Au₃Cu₂Sn [C2/m]
functional: HSE
remark: doubtful: it relaxed to a cell whose proportions differ from the given one's by over 8%
calculated band gap: 0.00 eV

AlB2-type yttrium disilicide, [1-100] axis strained uniaxially by +3.6%
functional: HISS
lowest optical phonon at the zone centre (negative if imaginary): 105.9 cm⁻¹

ordered CuIn₀.₅Ga₀.₅Te₂ [I-42m]
functional: HSE
formation energy: -0.42 eV/atom

Pt5Mg [P4/mmm]
functional: MACE-MPA-0 (machine-learned potential)
remark: without LO-TO splitting
highest zone-center phonon: 288 cm-1